First-principles data

Crystal; Space group; System; Theory; Remark; Net spin on the atom (in its Voronoi cell) [electrons]
monoclinic hafnium(IV) oxide; P21/c; La(Hf)-Nb(Hf) complex, charge +1, spin 1/2, about C1 symmetry, nucleus: Hf with 7 O at 2.00 to 2.42 Å, 2.2 Å from the atom with the most spin; DD-PBE0 on HSE06 geometries; -; -0.013
monoclinic zirconium(IV) oxide; P21/c; Cl(O)-Ta(Zr) complex, charge 0, spin 1, on the O site with 3 Zr at a mean 2.09 Å, about C1 symmetry, nucleus: O with 3 Zr at 2.15 to 2.21 Å and 1 Ta at 2.16 Å, 2.16 Å from the atom with the most spin; r2SCAN on HSE06 geometries; -; 0.081
C; Fd-3m; Mg on C's site next to Sn on C's site, charge +2, spin 1, about C3v symmetry, nucleus: Sn with 6 C at 2.01 to 2.29 Å and 1 Mg at 2.25 Å, part of the defect, 2.01 Å from the atom with the most spin; r2SCAN on HSE06 geometries; probably depends on the cell's size; 0.014
A-lanthanum sesquioxide; -; point defect Sc(La), charge +1, spin 1/2, about Cs symmetry, nucleus: La with 7 O at 2.33 to 2.71 Å, 5.25 Å from the atom with the most spin, mean of 2 alike; DFT-HSE06; -; 0.000
sinoite (disilicon dinitride oxide); -; Al(Si)-P(Si) complex, charge -1, spin 1/2, about C1 symmetry, nucleus: Si with 1 O at 1.62 Å and 3 N at 1.70 to 1.72 Å, 3.03 Å from the atom with the most spin; r2SCAN on HSE06 geometries; this charge is never the stable one; 0.011
AlN (aluminium nitride); -; Sc(Al)-V(N) complex, charge 0, spin 1/2, about Cs symmetry, nucleus: Al with 4 N at 1.86 to 1.90 Å, 3.26 Å from the atom with the most spin, mean of 2 alike; PBEsol on HSE06 geometries; -; 0.003
rutile TiO2; P42/mnm; Os on Ti's site, charge +1, spin 3/2, about D2h symmetry, nucleus: Ti with 6 O at 1.91 to 2.01 Å, 3.6 Å from the atom with the most spin, mean of 4 alike; PBEsol on HSE06 geometries; -; 0.023
alpha-quartz silicon(IV) oxide; P3221; Ga(Si)-S(O) complex, charge +2, spin 1/2, about C1 symmetry, nucleus: S with 1 O at 1.58 Å and 1 Si at 2.35 Å, part of the defect and with the most spin; r2SCAN on HSE06 geometries; -; 0.695